| crystal | space group | method | tuned short-range Hartree–Fock exchange fraction [%] | spread of the Wannier function used for tuning [Å²] |
|---|---|---|---|---|
| Li4GaAl3O8 | P1, triclinic | an optimally tuned hybrid (PBE-based) | 33.5 | 0.90 |
| CdBe4Te5 | I-4m2, tetragonal | an optimally tuned hybrid (PBE-based) | 36.2 | 3.31 |
| YAgF4 | P3, trigonal | an optimally tuned hybrid (PBE-based) | 47.8 | 1.49 |
| Sr6Cd2As2S5 | R-3m, rhombohedral | an optimally tuned hybrid (PBE-based) | 24.5 | 4.08 |
| Sr8Hf3Ge5O24 | I4/mmm, tetragonal | an optimally tuned hybrid (PBE-based) | 26.3 | 1.09 |
| ordered Ga0.5Al0.5Te | Cm, monoclinic | an optimally tuned hybrid (PBE-based) | 28.8 | 3.49 |
| ordered Cd0.5Zn0.5Te | I-42d, tetragonal | an optimally tuned hybrid (PBE-based) | 34.4 | 3.58 |
| LaBiAl2O6 | Cmc2_1, orthorhombic | an optimally tuned hybrid (PBE-based) | 27.5 | 1.44 |
| Ca6HfO8 | Fm-3m, cubic | an optimally tuned hybrid (PBE-based) | 29.9 | 1.13 |
| K2VSbSe2S3 | P2_1/m, monoclinic | an optimally tuned hybrid (PBE-based) | 32.6 | 2.17 |
| Cs6RbSiAs7S15 | P1 | an optimally tuned hybrid (PBE-based) | 28.4 | 2.42 |
| Ag2AlBSe4 | I-4, tetragonal | an optimally tuned hybrid (PBE-based) | 32.9 | 2.48 |
| ilmenite sodium metabismuthate | - | an optimally tuned hybrid (PBE-based) | 19.4 | 0.93 |
| TiSn2O6 | P4_2/mnm, tetragonal | an optimally tuned hybrid (PBE-based) | 23.8 | 0.94 |
| ThTi2O6 (thorium titanate) | P-31m, trigonal | an optimally tuned hybrid (PBE-based) | 22.4 | 1.13 |
| Ac3CuSiSe7 | P6_3, hexagonal | an optimally tuned hybrid (PBE-based) | 34.0 | 2.89 |
| MoB2S4 | P-6, hexagonal | an optimally tuned hybrid (PBE-based) | 31.4 | 1.75 |
| tetragonal BiOI | P4/nmm | an optimally tuned hybrid (PBE-based) | 34.4 | 3.28 |
| LaBi2CuO4Br2 | I-4m2, tetragonal | an optimally tuned hybrid (PBE-based) | 31.9 | 0.59 |
| Mg2HfTiN4 | P2/m | an optimally tuned hybrid (PBE-based) | 15.7 | 1.80 |
| CsSi (cesium monosilicide) | C2/c, monoclinic | an optimally tuned hybrid (PBE-based) | 26.0 | 7.04 |
| Ag2Hg2SiS5 | C2, monoclinic | an optimally tuned hybrid (PBE-based) | 24.2 | 2.17 |
| Na2ZnH2Te | Pmmn, orthorhombic | an optimally tuned hybrid (PBE-based) | 40.2 | 3.00 |
| NaAu3Hf2O6 | C2/m, monoclinic | an optimally tuned hybrid (PBE-based) | 31.5 | 1.52 |
| Ba3Cu2ScInO5Te2 | C2/m | an optimally tuned hybrid (PBE-based) | 31.8 | 3.24 |
| AgZn2InS4 | I-4, tetragonal | an optimally tuned hybrid (PBE-based) | 28.5 | 2.09 |
| CdSb2O6 | P321, trigonal | an optimally tuned hybrid (PBE-based) | 25.7 | 0.86 |
| Mg2As2O7 | P21/c | an optimally tuned hybrid (PBE-based) | 32.9 | 0.85 |
| Cs2MnAl(CN)6 | Fm-3m | an optimally tuned hybrid (PBE-based) | 7.0 | 4.41 |
| HgAl2S4 | P-42c, tetragonal | an optimally tuned hybrid (PBE-based) | 34.0 | 1.91 |
| CdSc2Se4 | Fd-3m, cubic | an optimally tuned hybrid (PBE-based) | 35.1 | 2.45 |
| K2HgTe | Fm-3m, cubic | an optimally tuned hybrid (PBE-based) | 32.3 | 4.69 |